At the r²SCAN+U level, La2 Na2 O10 V3 [I4/mmm] shows a density ρ of 5.21 g cm⁻³ and a ΔE vs. competing phases of 18 meV atom⁻¹.
According to r²SCAN+rVV10, AgFeCl3 [Cc] has a density ρ of 4.36 g cm⁻³, a ΔE vs. competing phases of 25 meV atom⁻¹ and a cohesive energy per atom of 3.34 eV atom⁻¹.
At the r²SCAN level, Li1 P4 Ru4 Zn1 [I4mm] shows a density ρ of 6.26 g cm⁻³, a cohesive energy per atom of 4.75 eV atom⁻¹ and an electronic density of states at the Fermi level N(EF) of 0.271 per eV per atom.
At the r²SCAN level, Co1 Cs2 F6 [I4/mmm] shows a density ρ of 4.13 g cm⁻³ and a cohesive energy per atom of 3.84 eV atom⁻¹.
At the GGA-PBE level, Ruddlesden-Popper Sr3Mn2O7 (no spin) shows a density ρ of 5.58 g cm⁻³, a cohesive energy per atom of 5.07 eV atom⁻¹ and an electronic density of states at the Fermi level N(EF) of 0.84 per eV per atom.
According to r²SCAN, Mn13Fe4Co3B19 [P1] has a density ρ of 6.75 g cm⁻³, a ΔE vs. competing phases of 41 meV atom⁻¹, a cohesive energy per atom of 5.30 eV atom⁻¹ and an electronic density of states at the Fermi level N(EF) of 0.39 per eV per atom.
According to r²SCAN, 9R hexagonal perovskite CsCoF3 has a density ρ of 5.00 g cm⁻³ and a cohesive energy per atom of 4.19 eV atom⁻¹.
According to r²SCAN+rVV10, B1 S1 Ta1 [R-3m] has a density ρ of 8.85 g cm⁻³, a ΔE vs. competing phases of -36 meV atom⁻¹, a cohesive energy per atom of 6.95 eV atom⁻¹ and an electronic density of states at the Fermi level N(EF) of 0.15 per eV per atom.
At the GGA-PBE level, Sc3TiVSi5 [Ama2] shows a density ρ of 3.79 g cm⁻³, a ΔE vs. competing phases of 66 meV atom⁻¹, a cohesive energy per atom of 5.29 eV atom⁻¹ and an electronic density of states at the Fermi level N(EF) of 0.52 per eV per atom.
At the GGA-PBE level, Al1 B6 Ta1 Ti1 [P-6m2] shows a density ρ of 6.79 g cm⁻³, a ΔE vs. competing phases of 30 meV atom⁻¹, a cohesive energy per atom of 6.62 eV atom⁻¹ and an electronic density of states at the Fermi level N(EF) of 0.18 per eV per atom.
According to r²SCAN, Li3 Sm1 Tl4 [P4/mmm] has a density ρ of 8.97 g cm⁻³ and an electronic density of states at the Fermi level N(EF) of 0.392 per eV per atom.
According to r²SCAN+rVV10, Bi1 Mn3 Na3 P2 [C2/m] has a density ρ of 4.45 g cm⁻³.
According to r²SCAN, Fe3Ni4As4 [C2/m] has a density ρ of 7.63 g cm⁻³, a ΔE vs. competing phases of 71 meV atom⁻¹, a cohesive energy per atom of 4.16 eV atom⁻¹ and an electronic density of states at the Fermi level N(EF) of 0.62 per eV per atom.
At the r²SCAN+rVV10 level, Cl3 Fe1 Rb1 [Amm2] shows a density ρ of 3.38 g cm⁻³ and a cohesive energy per atom of 3.60 eV atom⁻¹.
At the r²SCAN level, Al2 Pd2 U1 [P4/nmm] shows a density ρ of 8.94 g cm⁻³, a ΔE vs. competing phases of 90 meV atom⁻¹, a cohesive energy per atom of 4.82 eV atom⁻¹ and an electronic density of states at the Fermi level N(EF) of 0.69 per eV per atom.
According to r²SCAN, ZnNi3O4 [Pm-3m] has a density ρ of 6.90 g cm⁻³, a ΔE vs. competing phases of 30 meV atom⁻¹ and a cohesive energy per atom of 4.60 eV atom⁻¹.
According to GGA-PBE, Be2 Cl6 Zn1 [Fdd2] has a density ρ of 2.01 g cm⁻³, a ΔE vs. competing phases of 8 meV atom⁻¹ and a cohesive energy per atom of 3.28 eV atom⁻¹.
According to GGA-PBE, Ta6AuSn [Pm-3] has a density ρ of 15.81 g cm⁻³, a cohesive energy per atom of 6.89 eV atom⁻¹ and an electronic density of states at the Fermi level N(EF) of 1.63 per eV per atom.
According to GGA-PBE, Ga1 Hg3 Ti5 [P63/mcm] has a density ρ of 9.25 g cm⁻³, a cohesive energy per atom of 3.37 eV atom⁻¹ and an electronic density of states at the Fermi level N(EF) of 1.37 per eV per atom.
According to r²SCAN, O11 Rb2 Ta4 [P-3m1] has a density ρ of 7.20 g cm⁻³ and a cohesive energy per atom of 6.71 eV atom⁻¹.
According to GGA-PBE, Hf2 Mo2 U1 [R-3m] has a density ρ of 13.43 g cm⁻³, a ΔE vs. competing phases of 197 meV atom⁻¹, a cohesive energy per atom of 6.24 eV atom⁻¹ and an electronic density of states at the Fermi level N(EF) of 1.30 per eV per atom.
At the r²SCAN level, Mg1 O4 Ti2 [P41212] shows a density ρ of 4.01 g cm⁻³ and a cohesive energy per atom of 6.30 eV atom⁻¹. Measurements on Mg1 O4 Ti2 (spinel, Fd-3m) find a density of 4.05 g/cm³ (pycnometry).
According to r²SCAN, MnRhGe [P-62m] has a density ρ of 8.63 g cm⁻³, a cohesive energy per atom of 4.71 eV atom⁻¹ and an electronic density of states at the Fermi level N(EF) of 0.27 per eV per atom.
According to r²SCAN+rVV10, Mn4Sb2Se [P42/nmc] has a density ρ of 5.18 g cm⁻³, a ΔE vs. competing phases of 92 meV atom⁻¹ and a cohesive energy per atom of 3.48 eV atom⁻¹.